First-principles data

When a surface Hf atom (bonded to 6 O, and to F of the adsorbate; 3.1 Å below the adsorbate-free surface's top heavy atom) beside reacted CF2 (turned into CHF2 (with H from the slab, on Hf and O)) on a-HfO2 with OH coverage of 6.7 nm⁻² (coverage 0.84 × 10¹⁴ cm⁻²) is calculated with r²SCAN on r²SCAN+rVV10 geometries (remark: one small patch, and a learned potential made the glass; other products may be lower), the ground-state QTAIM charge of Hf is 2.67 e and the atoms-in-molecules (AIM) charge on Hf with the core vacancy present and its charge counted is 2.81 e. We ran DFT-r2SCAN on an O atom (bonded to 4 In; 3.09 Å from the defect) at an O vacancy (charge +2; the missing O was bonded to 3 In and 1 Zn; nearest metals In at 2.3 Å, In at 2.3 Å, In at 2.6 Å, Zn at 2.7 Å and In at 3.3 Å) in amorphous In-Zn oxide (In:Zn = 2:1) (remark: such values missed their lab check; a learned potential made the glass; includes a lasting rearrangement of the glass) and found that its ¹⁷O NMR quadrupolar coupling parameter C_Q is 2.45 MHz and its electric field gradient asymmetry parameter is 0.61.